- TiLa₂PbO₆ [R-3]: r2SCANh calculated band gap 3.00 eV
- Ti2Ir2BiSb [P-4m2], on the lattice of Hf2Ir2BiSb: B3PW91 calculated band gap 1.80 eV
- CrB-type YGe, +3.6% shear strain between [010] and [100]: HSE06 calculated band gap 0.00 eV [measured: unstrained YGe (Cmcm): band gap 0 eV (metallic, no gap)]
- tetragonal BaO₂, +0.75% uniaxial strain along [001]: HSE06 calculated band gap 3.78 eV
- ordered In₀.₂Al₀.₈P [I-4m2]: DD-r2SCANH calculated band gap 2.49 eV
- AlDyO₃ [R-3c]: HSE06 calculated band gap 5.76 eV
- Ba2Pt3 [R-3m]: HSE06 calculated band gap 0.00 eV
- CsNaBr2 [R-3m], at 3 GPa: HISS calculated band gap 5.89 eV
- In₄GaAsBi₄ [Imm2], on the lattice of In4GaAsSb4: HISS+SOC calculated band gap 0.00 eV
- K3SbSe3 [R3m]: HISS calculated band gap 3.16 eV
- MoZnN₂ [P6₃/mmc], -0.75% biaxial strain in the (10-10) plane: HSE06 calculated band gap 0.98 eV
- ordered ZnGe₀.₅Si₀.₅N₂ [I-42m], -3% uniaxial strain along [001]: GW (G0W0@r2SCAN) calculated band gap 3.46 eV
- Cd₃S₂Te [I-4m2]: revPBE0 calculated band gap 2.11 eV
- CaSn2Sb [P4/mmm], -3% biaxial strain in the (001) plane: HSE06 calculated band gap 0.00 eV
- CuLuOS [R-3m]: HSE06 calculated band gap 2.63 eV
- Zn₂MgSSe₂ [Cm], on the lattice of CdZn2SSe2: HSEsol calculated band gap 2.66 eV